SrBaTi2N4 in P4mm was studied in DFT-LDA, where its computed smallest direct gap equals 0.747 eV.

Within mBJ, Ba2CaSe3 in P-3m1 is found to have a computed smallest direct gap of 3.166 eV.

B3N2As in I-4m2 (-2.4% [001] uniaxial strain) was studied in DFT-LDA, where its computed smallest direct gap equals 1.057 eV.

Within HISS, Rb4AuI2Cl in P2/m is found to have a computed smallest direct gap of 3.971 eV.

Within hybrid DFT (HSE06), Cs2LiRhCl6 in P-3m1 is found to have a computed smallest direct gap of 3.523 eV.

Within HSE06+D3(BJ), 1T-HfS2 in P-3m1 (+2.4% [1-100] uniaxial strain) is found to have a computed smallest direct gap of 2.656 eV.

Within DFT (PBEsol), Si in C2/m is found to have a computed smallest direct gap of 0.413 eV. Measurements on Si (phase not stated) find a smallest direct gap of 3.4 eV (4.2 K, at Γ point).

Within DFT-LDA, CdSnP2 in I-42d (keeping the ZnSnP2 lattice) is found to have a computed smallest direct gap of 0.797 eV. When unstrained CdSnP2 (chalcopyrite, I-42d) is measured, the band gap is 1.17 eV (298 K, direct).